{"formula": "Hf3SnO8", "sg": "P1", "xc": "r²SCAN+rVV10", "modulus of elasticity in shear [GPa]": 92, "Young's modulus (Y) [GPa]": 242}
{"formula": "HfTaN", "sg": "P4/nmm, no. 129", "xc": "Eliashberg theory (on r²SCAN's linear response, with PBEsol's spin-orbit correction)", "Sommerfeld coefficient γ (r2SCAN, SOC-corrected where applicable) [mJ/(mol K²)]": 5.11, "superconducting transition temperature from anisotropic Eliashberg theory in r2SCAN, including any correction for spin-orbit coupling [K]": 5.5, "total EPC strength": 0.65, "superconducting transition temperature from isotropic Eliashberg theory [K]": 4.1, "r2SCAN Fermi-surface spread of the superconducting gap Δk, including any spin-orbit correction [%]": 96, "r2SCAN London penetration depth λL in the clean limit, including any SOC correction [nm]": 53}
{"formula": "Y3InN2", "sg": "P63/mmc", "xc": "phonons alone in r²SCAN, at 300 K", "conduction-electron mean free path at 300 K calculated with r2SCAN plus any correction for spin-orbit interaction [nm]": 6.3, "resistivity due to electron-phonon scattering at 300 K [uOhm cm]": 34.90}
{"formula": "Fe₂Rh₅Si", "sg": "Pbam, no. 55", "xc": "r²SCAN, with independent particles", "film extinction coefficient at 365 nm": 3.44, "real part of the film's complex refractive index at 365 nm": 2.37}